First-principles data

| formula | system | theory | remark | result |
|---|---|---|---|---|
| cyclo[CH(O)CHCHCHCH]* + * → cyclo[CCH(O)CHCHCH]* + H* over Ru(10-15) | - | RPBE//rev-vdW-DF2 | - | activation energy from the adsorbed reactant 1.09 eV |
| (2×1) dimer reconstruction of silicon (100) bearing one chemisorbed hydrogen atom on each dimer atom | reaction Si-H* + GaEt3 → Si-GaEt2* + C2H6 (ligand exchange on a hydrogen-ended surface), cell area 1.18 nm² | r2SCAN+rVV10 | not checked against measurements | energy of adsorption of the unreacted species (exothermic taken as negative) -0.65 eV; overall reaction energy ΔE (isolated reactants → isolated products) -1.08 eV; ΔE (separated reactants → adsorbed products, before desorption) -1.34 eV; ΔE for desorption of the volatile product 0.26 eV |